Crystal, Symmetry, Case, Method, Remark, Result
zinc-blende AsGa, "F-43m, No. 216", "Te-for-As substitution neighboring H in an interstitial position, charge 0, C3v symmetry, atom: the defect's H, with 1 Ga as neighbours", DFT (r2SCAN), -, single-atom spring constant k_max along the stiffest direction with all other atoms clamped 10.7 eV/Å²; on-site force constant along the intermediate principal axis (all other atoms fixed) 2.05 eV/Å²; smallest eigenvalue of the on-site force-constant matrix with all other atoms held fixed 2.04 eV/Å²; harmonic ZPE(H) − ZPE(D) 57 meV
Si2N2O, Cmc21, "Al on Si's site next to P on Si's site, charge 0, C1 symmetry, atom: the defect's P, with 1 O and 3 N as neighbours", DFT (r2SCAN), -, single-atom spring constant k_max along the stiffest direction with all other atoms clamped 63.6 eV/Å²; on-site force constant along the intermediate principal axis (all other atoms fixed) 48.0 eV/Å²; smallest eigenvalue of the on-site force-constant matrix with all other atoms held fixed 46.9 eV/Å²
zinc-blende InP, -, "P-on-In antisite neighboring H in an interstitial position, charge +1, C3v symmetry, atom: the defect's H, with 1 P as neighbours", DFT (r2SCAN), further local modes may be missing, single-atom spring constant k_max along the stiffest direction with all other atoms clamped 19.6 eV/Å²; on-site force constant along the intermediate principal axis (all other atoms fixed) 2.02 eV/Å²; smallest eigenvalue of the on-site force-constant matrix with all other atoms held fixed 2.02 eV/Å²; harmonic ZPE(H) − ZPE(D) 68 meV
zinc-blende CdTe, F-43m, "Cl on Te's site next to In on Cd's site, charge 0, C3v symmetry, atom: the defect's Cl, with 3 Cd and 1 In as neighbours", DFT (r2SCAN), -, single-atom spring constant k_max along the stiffest direction with all other atoms clamped 2.35 eV/Å²; on-site force constant along the intermediate principal axis (all other atoms fixed) 2.33 eV/Å²; smallest eigenvalue of the on-site force-constant matrix with all other atoms held fixed 1.81 eV/Å²
4H-CSi, -, "Be-for-Si substitution neighboring F in an interstitial position, 4H polytype, charge -1, C1 symmetry, atom: the defect's Be, with 1 F and 3 C as neighbours", DFT (r2SCAN), -, single-atom spring constant k_max along the stiffest direction with all other atoms clamped 19.1 eV/Å²; on-site force constant along the intermediate principal axis (all other atoms fixed) 12.0 eV/Å²; smallest eigenvalue of the on-site force-constant matrix with all other atoms held fixed 9.70 eV/Å²
low quartz (O2Si), -, "Al-for-Si substitution neighboring F in an interstitial position, charge -1, C1 symmetry, atom: the defect's Al, with 4 O as neighbours", DFT (r2SCAN), -, single-atom spring constant k_max along the stiffest direction with all other atoms clamped 37.6 eV/Å²; on-site force constant along the intermediate principal axis (all other atoms fixed) 32.9 eV/Å²; smallest eigenvalue of the on-site force-constant matrix with all other atoms held fixed 19.8 eV/Å²
C-type O3Y2, -, "Si-for-Y substitution neighboring H in an interstitial position, charge +2, C1 symmetry, atom: the defect's H, with 1 O and 3 Y as neighbours", DFT (r2SCAN), -, single-atom spring constant k_max along the stiffest direction with all other atoms clamped 38.0 eV/Å²; on-site force constant along the intermediate principal axis (all other atoms fixed) 3.17 eV/Å²; smallest eigenvalue of the on-site force-constant matrix with all other atoms held fixed 2.91 eV/Å²; harmonic ZPE(H) − ZPE(D) 89 meV
wurtzite AlN, "P63mc, No. 186", "O-for-N substitution neighboring a Si-for-Al substitution, charge 0, Cs symmetry, atom: the defect's Si, with 3 N as neighbours", DFT (r2SCAN), -, single-atom spring constant k_max along the stiffest direction with all other atoms clamped 21.2 eV/Å²; on-site force constant along the intermediate principal axis (all other atoms fixed) 18.4 eV/Å²; smallest eigenvalue of the on-site force-constant matrix with all other atoms held fixed 14.5 eV/Å²
α-Al2O3, "R-3c, No. 167", "C-for-O substitution neighboring a Zr-for-Al substitution, charge +1, C1 symmetry, atom: the defect's C, with 1 O, 3 Al and 1 Zr as neighbours", DFT (r2SCAN), -, single-atom spring constant k_max along the stiffest direction with all other atoms clamped 29.6 eV/Å²; on-site force constant along the intermediate principal axis (all other atoms fixed) 23.3 eV/Å²; smallest eigenvalue of the on-site force-constant matrix with all other atoms held fixed 14.2 eV/Å²
alpha-OSn, -, "H in an interstitial position neighboring H in an interstitial position, charge 0, C4v symmetry, atom: the other of the defect's two H, with 1 H as neighbours", DFT (r2SCAN), -, single-atom spring constant k_max along the stiffest direction with all other atoms clamped 33.6 eV/Å²; on-site force constant along the intermediate principal axis (all other atoms fixed) 0.78 eV/Å²; smallest eigenvalue of the on-site force-constant matrix with all other atoms held fixed 0.70 eV/Å²; harmonic ZPE(H) − ZPE(D) 60 meV
ferroelectric orthorhombic HfO2, -, "Si-for-Hf substitution neighboring a Sr-for-Hf substitution, charge -2, C1 symmetry, atom: the defect's Si, with 4 O as neighbours", DFT (r2SCAN), -, single-atom spring constant k_max along the stiffest direction with all other atoms clamped 40.1 eV/Å²; on-site force constant along the intermediate principal axis (all other atoms fixed) 33.3 eV/Å²; smallest eigenvalue of the on-site force-constant matrix with all other atoms held fixed 28.6 eV/Å²
diamond cubic Si, "Fd-3m, No. 227", "As at a substitutional site neighboring S at a substitutional site, charge 0, Cs but nearly C3v symmetry, atom: the defect's S, with 3 Si as neighbours", DFT (r2SCAN), a nearby empty level may soften the modes too much, single-atom spring constant k_max along the stiffest direction with all other atoms clamped 10.4 eV/Å²; on-site force constant along the intermediate principal axis (all other atoms fixed) 8.05 eV/Å²; smallest eigenvalue of the on-site force-constant matrix with all other atoms held fixed 3.17 eV/Å²